formula; symmetry; case; theory; result; lab value
LaMnAu2; P4/mmm; +1% biaxial strain in the (001) plane; revPBE; "density of electronic states g(E) within roughly 0.2 eV on either side of the Fermi level 0.673 states/eV per atom; mean Fermi speed 4.290 10⁵ m/s; spin polarization P close to the Fermi level -27.43 %; highest spin magnetic moment among all atomic sites 3.929 μ_B"; -
Mo4SSe7; Pm; +3% biaxial strain in the (001) plane, other dimensions held; r2SCAN+D3(BJ); theoretical bandgap 0.52 eV; -
SnGeSe2; Pmc21; +0.75% biaxial strain in the (001) plane; r2SCAN+rVV10; me* 0.27 m_e; -
AuAg9In2; #65; uniaxial strain ∥ [100]: +0.8%; r²SCAN; "maximum distance from In to its first-shell neighbors 3.002 Å; average lateral strain -0.251 %"; -
InGa3As4; #156; -; r²SCAN; volume per atom 24.2 A^3/atom; -
Ga2AlN3; #71; uniaxial strain ∥ [100]: -2%; GGA-PBEsol; "unit-cell edge length a 2.888 Å; lattice parameter b 4.209 Å; unit-cell parameter c 8.828 Å; mass per unit volume 6.451 g/cm³; average distance from each atom to its closest neighbor 2.045 Å; minimum first-shell coordination distance d_min of N 2.026 Å"; -
GeSiO4; #113; uniaxial strain ∥ [001]: +0.5%; GGA-PBEsol; theoretical lowest direct bandgap 2.908 eV; -
B1 strontium sulfide; -; P = 1.5 GPa; r²SCAN; "hole conductivity effective mass (directional harmonic mean) 0.550 m_e; m.p. 2919 K"; SrS (cubic, Fm-3m) at ambient pressure: melting point = 2226 °C